First-principles data

| crystal | symmetry | case | functional | remark | result |
|---|---|---|---|---|---|
| defective α-AlF3(01-12) surface with one AlF3 added as an ad-unit | - | reaction Al* + 3 F* + 3 SiI4(g) → AlI3(g) + 3 SiFI3(g) at the added Al atom (originally bonded to 5 F), simulation cell with a 1.92 nm² cross-section parallel to the surface | HSE06-D3(BJ)//r2SCAN+rVV10 | r2SCAN+rVV10 missed its lab check on which materials etch | overall reaction energy per atom removed 2.63 eV |
| pair of neutral Be and Sc atoms in vacuum | - | lowest state found, E_int/V_nn, with V_nn the nuclear repulsion energy | scalar-relativistic r2SCAN | not checked against measurements | screening function (0.3 Å apart) 0.214; screening function (0.35 Å apart) 0.173; screening function (0.4 Å apart) 0.141; screening function (0.45 Å apart) 0.118; screening function (0.5 Å apart) 0.100; screening function (0.6 Å apart) 0.0747 |
| TiTaN2 | I41/amd | interstitial Mo, an ordered alloy | optB86b-vdW on r2SCAN geometries | not checked against measurements | solution energy (against bulk Mo) 8.58 eV |
| reaction TiBr4(g) + 10/3 SiH3CH3(g) → TiSi2(s) + 4/3 SiBr3CH3(g) + 4 H2(g) + 2 CH4(g) | - | - | CCSD(T) with measured sublimation enthalpies and rev-vdW-DF2's formation energy of the solid | - | reaction enthalpy at 298 K -1.59 eV |
| an O vacancy near the interface of HfO2/SiO2 on Si0.75Ge0.25(001) strained to Si | - | 2.6 Å into the amorphous SiO2 from interface 1, the upper (001) face of Si0.75Ge0.25 against SiO2, total charge +1, reaction: among the atoms of Si-H-Si, a step that breaks Si-H and forms O-H | HISS | one path at one site in one model; not checked against measurements | reaction energy (final less initial state) 1.32 eV |
| an adatom of Au on free-standing monolayer 1T-SnS2 | - | - | rev-vdW-DF2 | not checked against measurements | binding energy of the free neutral atom to the sheet (positive if bound) 2.02 eV |
| gas-phase dissociative electron attachment e⁻ + WCl5(PMe3) → WCl5⁻ + PMe3 | - | - | B2GP-PLYP-D3(BJ)//ωB97X-D3(BJ) | not checked against measurements | thermochemical threshold energy at 0 K -1.53 eV |
| a 2-atom Fe cluster on W(110) | - | lowest form found, unreacted with the surface | RPBE | the same calculation in r2SCAN+rVV10 missed its lab check | binding energy per atom against isolated adatoms (positive if bound) 0.07 eV; energy to detach one atom as an isolated adatom 0.14 eV; energy per atom relative to the bulk metal 0.17 eV; binding energy per atom against free atoms (positive if bound) 4.10 eV |
| one Zr atom on free-standing monolayer 1H-MoS2 with O in place of one S of the upper face | - | - | rev-vdW-DF2 on r2SCAN+rVV10 geometries | the same calculation in r2SCAN+rVV10 missed its lab check | energy relative to the free atom (at the transition state for passing through) -1.41 eV; energy relative to an adatom on the pristine sheet (at the transition state for passing through) 2.00 eV |
| 4H-SiC | - | complex formed by a Si-on-C antisite defect and a H interstitial (Si_C–H_i), 4H polytype, charge +1, Cs symmetry, local vibrational mode: the highest of 3, mainly a stretch of Si-H | DFT-r2SCAN | - | share of the mode's kinetic energy (on the defect's H) 0.97; share of the mode's kinetic energy (on a Si 1.48 Å from the defect's H) 0.03; angle of the motion from the c axis (for the defect's H) 55 degrees |
| amorphous GaZnO_x (Ga/Zn = 1/1) | - | O atom (neighbours Ga at 1.89 Å (which has 4 O), Zn at 1.96 Å (3 O), Zn at 1.99 Å (4 O), Zn at 2.31 Å (4 O); 3.2 Å from the defect) at an O vacancy (charge +1; the missing O was bonded to 2 Ga and 1 Zn; nearest metals Zn at 1.9 Å, Ga at 2.1 Å, Ga at 2.3 Å, Ga at 3.2 Å and Zn at 3.2 Å) | HSE06 on r2SCAN geometries | not checked against measurements; a learned potential made the glass; it may ionize in a larger cell; this form is never the stable one in HSE06 | isotropic ¹⁷O hyperfine coupling -71.6 MHz; principal ¹⁷O hyperfine value (smallest in size) -65.6 MHz; principal ¹⁷O hyperfine value (middle in size) -65.9 MHz; principal ¹⁷O hyperfine value (largest in size) -83.3 MHz |
| polar Pca2₁ Hf0.5Zr0.5O2 containing Ba on 3.12% of cation sites together with compensating O-site vacancies on 1.56% of O sites | - | (111) film, ε_xx = ε_yy = +3%, single SQS cell (Zr16Hf15BaO63) | r2SCAN+rVV10 | - | density 7.833 g/cm³; effective polar phonon frequency 265 cm-1 |
| zinc-blende AlAs | F-43m | F on As's site, neutral, F relaxed off the site, like an interstitial beside a vacancy, 1e20 defects/cm³ | PBEsol (partly with r2SCAN force constants) + T-matrix and Boltzmann transport | the same calculation in r2SCAN missed its lab check | mean phonon-defect scattering rate from the force-constant change alone (0.5 THz) 0.076 ns⁻¹; mean phonon-defect scattering rate from the force-constant change alone (1 THz) 2.0 ns⁻¹; mean phonon-defect scattering rate from the force-constant change alone (1.5 THz) 40 ns⁻¹; mean phonon-defect scattering rate from the force-constant change alone (2 THz) 95 ns⁻¹; mean phonon-defect scattering rate from the force-constant change alone (3 THz) 95 ns⁻¹; mean phonon-defect scattering rate from the force-constant change alone (4 THz) 83 ns⁻¹ |
| monoclinic ZrO2 | P21/c, no. 14 | C substitutional on O (CO), charge -1, spin 1/2, on the O site with 4 Zr at a mean 2.21 Å, about C1 symmetry, nucleus: Zr with 6 O at 2.05 to 2.31 Å and 1 C at 2.28 Å, 2.28 Å from the atom with the most spin | DD-PBE0 on HSE06 geometries | this charge is never the stable one; the isotropic part lacks core polarization | axial ⁹¹Zr hyperfine coupling b (A∥ = a + 2b) -18.6 MHz |
| As1 Nb1 | I41md, no. 109 | suspended (001)-oriented film, 1.77 nm in thickness,, non-symmetric slab, 12 layers of atoms, niobium-terminated upper face decorated with ordered nitrogen adatoms (8.3 nm⁻²), at 300 K, current parallel to the less resistive <100> axis in the film plane | DFT-r2SCAN | not checked against measurements | ballistic conductance per width 6.94 G₀/nm; ballistic conductance per cross-sectional area 0.304 ×10¹⁵ S/m²; ratio to the bulk's ballistic conductance per area 6.03; ratio to the bulk's conductivity (at the same constant relaxation time) 4.91 |
| non-crystalline In–Ga–Zn oxide with [In]:[Ga]:[Zn] = 2:2:1 | - | metal with a share of the trapped electrons at interstitial H (charge -1; with two electrons trapped on metals) | LAK on r2SCAN geometries | such values missed their lab check, which had only other elements; a learned potential made the glass; some sites may ionize in a larger cell; some sites aren't minima in HSE06; some sites include a lasting rearrangement of the glass; most sites are probably less stable than at charge +1 | size of the quadrupole coupling C_Q of ¹¹⁵In (mean over the 11 sites where it's bonded to 5 O) 228 MHz |
| substitutional defect I_Se in an unsupported 2H-MoSe2 sheet one monolayer thick | - | - | r2SCAN+rVV10+SOC | such values missed their lab check | transition level above valence band (+1/0) 0.88 eV; transition level below conduction band (+1/0) 0.58 eV; transition level relative to the vacuum level (+1/0) -4.60 eV; transition level above valence band (0/-1) 1.59 eV; transition level below conduction band (0/-1) -0.13 eV; transition level relative to the vacuum level (0/-1) -3.89 eV |
| amorphous InGaZnO4 (cooled at 270 K/ps) | - | O atom (neighbours Zn at 1.96 Å (which has 2 O), Zn at 1.97 Å (4 O), In at 2.16 Å (6 O), In at 2.23 Å (5 O); 3.18 Å from the defect) at interstitial H (charge -1; as H on metal; nearest metals Zn at 1.6 Å, Ga at 2.4 Å, Ga at 2.6 Å, Zn at 3.3 Å and Zn at 3.4 Å) | LAK on r2SCAN geometries | such values missed their lab check; a learned potential made the glass; usually not the lowest form at this charge; includes a lasting rearrangement of the glass | quadrupole coupling C_Q of ¹⁷O 1.66 MHz; field-gradient asymmetry η 0.35 |
| loss of one H atom from adsorbed CHC to the Ru(0001) surface, leaving C2* and H*, at an oxygen precoverage of 3.9 atoms per nm² | - | 1.02 nm² of surface per periodic cell | RPBE//rev-vdW-DF2 | not checked against measurements | reaction energy (each species adsorbed separately) 0.84 eV |
| fourth transition state in the aqueous cleavage of the Si-N bond of Si(SiH3)(NH2)2-NHSiH3 (a cluster model of silicon-rich nitride) by HF2⁻ | - | 3 further explicit waters, etchant at 1 mol/L, associative path; at this point: H transfer | B3LYP-D4/C-PCM | - | Si-N distance (bond to the leaving group) 2.085 Å; magnitude of the imaginary frequency 951 cm-1 |
| the gas-phase dissociative electron attachment e⁻ + MnBr(CO)2 → MnBr(CO)⁻ + CO | - | - | B2GP-PLYP-D3(BJ)//ωB97X-D3(BJ) | not checked against measurements; spin-contaminated | thermochemical threshold energy at 0 K -0.40 eV |
| clean Cu(111) | - | reacted CCl4 (split into CCl2 (on Cu) and 2 × Cl (on Cu)), at a coverage of 1.14/nm² | r2SCAN on r2SCAN+rVV10 geometries | other products may be lower | work function with the adsorbate 5.17 eV |
| amorphous InGaO_x (In/Ga = 1/5) | - | Ga atom (bonded to 4 O and 1 H; to 5 O without the defect; 2.09 Å from the defect) at an O vacancy holding one H (charge +1; as H on metal; the missing O was bonded to 3 Ga; nearest metals Ga at 1.8 Å, Ga at 2.2 Å, Ga at 2.3 Å, Ga at 2.8 Å and Ga at 3.4 Å) | DFT-r2SCAN | such values missed their lab check; a learned potential made the glass | quadrupole coupling C_Q of ⁷¹Ga -22.4 MHz; field-gradient asymmetry η 0.73 |
| hydroxylated α-Al2O3(0001), with 15.3 bridging OH per nm² | - | surface O atom (bonded to 2 Al, and to Ti of the adsorbate; level with the adsorbate-free surface's top heavy atom) beside the adsorbed product of the step O-H* + Ti(OiPr)4 → O-Ti(OiPr)3* + iPrOH, coverage 0.73 per nm² | PBEsol ΔSCF on r2SCAN+rVV10 geometries | its lab check passed, but had no case like this; the product may have lower forms | core-level O 1s binding energy (from the vacuum level of the adsorbate-free surface, calibrated to one measured line) 533.68 eV; core-level O 1s binding-energy shift (relative to the substrate's own line) -0.66 eV |